Calculated properties

compound	space group	theory	result
TlSr₂FeO₅	P4/mmm	DFT-r2SCAN	mass per unit volume 6.88 g/cm³; energy relative to the most stable decomposition products 47 meV per atom; cohesive energy Ec 4.82 eV atom⁻¹
Ti₃CN₂	P6₃/mmc	DFT-r2SCAN	mass per unit volume 5.25 g/cm³; energy relative to the most stable decomposition products 46 meV per atom; cohesive energy Ec 6.82 eV atom⁻¹; DOS at EF 0.20 per eV per atom
AgAl₂	Cmcm	DFT-r2SCAN	mass per unit volume 5.38 g/cm³; cohesive energy Ec 3.26 eV atom⁻¹; DOS at EF 0.425 per eV per atom
BaTaO₂N	P3₁	DFT-r2SCAN	mass per unit volume 8.67 g/cm³; energy relative to the most stable decomposition products -44 meV per atom; cohesive energy Ec 6.75 eV atom⁻¹